When a Ga vacancy near the interface of Al2O3 on In0.5Ga0.5As(110) (9.1 Å into the In0.5Ga0.5As from interface 2, the lower (110) face of In0.5Ga0.5As against Al2O3, at a site bonded to 4 As) is calculated with HSE06 (remark: one site in one model; one charge is only metastable; the defect moves or rebonds away from this site; this method missed its lab check), the +2/+1 trap level above the valence band edge of amorphous Al2O3 is 2.89 eV, the trap depth below the conduction band of amorphous Al2O3, +2/+1 transition is 2.54 eV, the thermodynamic charge transition level ε(+1/0) referenced to the In0.5Ga0.5As valence band maximum is 0.82 eV, the (+1/0) charge transition level below the CBM of In0.5Ga0.5As is -0.30 eV, the +1/0 trap level above the valence band edge of amorphous Al2O3 is 4.19 eV and the trap depth below the conduction band of amorphous Al2O3, +1/0 transition is 1.25 eV.

When O_i near the Al2O3/4H-SiC(0001) interface (0.4 Å into the amorphous Al2O3 from interface 2, the C face, (000-1), of 4H-SiC against Al2O3, bonded to 1 C + 2 Si at charge +2, bonded to 1 Al + 1 C at charge -2) is calculated with HSE06 (remark: one site in one model; a metastable level; includes a wider rearrangement of the stack; involves a charge that breaks a bond of the interface's own; not converged with the cell's size; this method missed its lab check), the -1/-2 trap level above the valence band edge of amorphous Al2O3 is 2.90 eV and the trap depth below the conduction band of amorphous Al2O3, -1/-2 transition is 2.54 eV.

When interstitial In near the a-Al2O3/a-InGa3Zn2O8 interface (5.7 Å into the amorphous InGa3Zn2O8 from interface 2, bonded to 6 O at charge +3, bonded to 1 In + 3 O at charge +1) is calculated with HSE06 (remark: one site in one model; one charge is only metastable; the glass itself may hold the carrier; not converged with the cell's size; this method missed its lab check), the +3/+1 trap level above the valence band edge of amorphous Al2O3 is 2.62 eV and the trap depth below the conduction band of amorphous Al2O3, +3/+1 transition is 2.81 eV.